Calculated properties

compound; symmetry; theory; remark; me* [m_0]
KNaYScS4; P2/m; DFT-PBEsol; doubtful; 0.64